Computed values

InAlP2 (space group P-4m2) by GFN1-xTB (tight binding) -> volume 24 Å^3/atom
SnCdGe2N4 (space group Cm) by vdW-DF -> computed Eg^dir 0.671 eV
InB3P4 (space group P-43m, no. 215) by PET-OMAD-S (machine-learned potential) -> E_form 0.0 eV atom⁻¹
InAu2Sb3 (space group Imm2) by PET-MAD-S 1.6 (machine-learned potential) -> K0 61 GPa
FeB2N3 (space group R32, no. 155), under biaxial strain of -1.6% in the (0001) plane by rev-vdW-DF2 -> cell parameter a 4.408 Å, lattice constant c 18.84 Å, density ρ 3.754 g/cc, average nearest-neighbor distance ⟨dNN⟩ 1.499 Å, d_min(Fe–first shell) 1.751 Å, largest Fe–ligand distance in the first coordination shell 1.751 Å
TaW (space group R-3m, no. 166) by PBE -> E_form 0.3 eV atom⁻¹
Gd2Fe5Si8 (space group P-3m1) by PBE+U -> E_form -0.5 eV atom⁻¹
InGaS2 (space group R3m, no. 160) by r²SCAN+D3(BJ) -> modulus of rigidity (Hill average) 23.35 GPa, polycrystalline Young's modulus (Hill) 58.25 GPa, second-order elastic constant C11 100.7 GPa, second-order elastic constant C12 29.53 GPa, second-order elastic constant C13 11.95 GPa
Ga4Sb3Bi (space group Pm, no. 6) by PBEsol -> computed band-gap energy 0.0 eV
BaH2 (space group Pnma), +2.4% uniaxial strain along [100], other dimensions held by PBEsol -> static εr 11
Ni2PAs (space group Amm2, no. 38) by r2SCAN -> density of states within about 0.4 eV of the Fermi energy 0.461 states/eV per atom
MgZnSn2O6 (space group R3, no. 146) by rigid-ion Morse (force field) -> second-order elastic constant C44 47.21 GPa, VRH Poisson's ratio 0.312, longitudinal sound velocity vl (polycrystalline) 6.159 km/s, transverse wave speed cT in a polycrystalline solid 3.222 km/s, Debye temperature from elastic constants 477.7 K